Fe3Pt4Ga [P4/mmm] | r2SCAN meta-GGA | net magnetic moment μ 1.36 Bohr magnetons per atom
Sb$_{2}$O$_{2}$Se [I4/mmm] | r2SCAN meta-GGA | net magnetic moment μ 0.00 Bohr magnetons per atom
Sc$_{5}$Bi$_{4}$Te [I4/m] | r2SCAN+rVV10 | net magnetic moment μ 0.00 Bohr magnetons per atom
CaMg$_{14}$FeO$_{16}$ [Pmmm] | r2SCAN+U | net magnetic moment μ 0.00 Bohr magnetons per atom
CdGeO$_{3}$ [C2/c] | HSE06 hybrid DFT | net magnetic moment μ 0.00 Bohr magnetons per atom
monoclinic Ga$_{2}$S$_{3}$ | HSE06 hybrid DFT | net magnetic moment μ 0.00 Bohr magnetons per atom
Mg$_{3}$FeO$_{4}$ [C2/m] | r2SCAN+U | net magnetic moment μ 0.00 Bohr magnetons per atom
HgSnAs2 [I-42d] | r2SCAN+rVV10 | net magnetic moment μ 0.00 Bohr magnetons per atom